Computed values

Formula, Space group, Case, Theory, Remark, Result, measured
ZrHf₃CN₂, "R3m, rhombohedral", "(112̄0) surface, 6.4 Å thick", r2SCAN, -, work function 3.35 eV, -
Sn₂Hg₂Cu₄Te₇I, "P1, triclinic", middle dopant–dopant configuration, PBEsol, -, binding energy E_b of the defect pair (negative for attraction) -0.058 eV, -
Al₆PSb₅, "Pmm2, orthorhombic", -, PBEsol, -, electron band mass 0.22 m_e, -
AlIn₇As₃Sb₅, "P3m1, trigonal", "neutral missing Sb atom (site 5 of 5), 48-atom cell, chemical potentials of the pure elements", r2SCAN+D4, doubtful, defect formation energy 2.31 eV, -
Sr3Pt4Al4, I-42m, -, r2SCAN, -, density of states within about 0.4 eV of the Fermi energy 0.422 states/eV per atom, -
Pd₂VTa, "P4mm, tetragonal", -, rMS-RPBEl, "doubtful: the cells may be in different spin or electronic states, so their differences needn't come from the stated change", density of states within about 0.4 eV of the Fermi energy 0.718 states/eV per atom, -
CuAu₃, "I4/mmm, tetragonal", -, r2SCAN, -, formation enthalpy -0.02 eV/atom, CuAu3 (phase not stated): formation enthalpy = -16.1 kJ/mol (298 K)
ε-InSe, -, "Cr at the In position (site 1 of 2), 25% Cr doping", TASK, "doubtful: the moment doesn't fit the electron count, so bands are partly filled on this k-mesh", calculated highest occupied to lowest unoccupied eigenvalue gap 0.000 eV, -
In2Ga2As3Sb, Cm, "(010) surface, 6.3 Å film", HSEsol, -, calculated minimum direct band gap 1.057 eV, -
MnMo₂V₆, "C2/m, monoclinic", "(001) surface, 18.9 Å thick", MACE-MPA-0 (machine-learned potential), -, γ_surf 3.22 J m-2, -
Al₄InP₃Sb₂, "Cm, monoclinic", "As at the P position (site 3 of 3), substituted fraction x = 1/9", N12, -, energy of substitution 0.25 eV, -
Rh₂Sc₇Se₂, -, "(010) surface slab, film thickness ~14 Å, plane indexed on the ordered lattice, Co replacing the outermost Rh atoms", PBEsol, -, net magnetization 0.04 μB/atom, -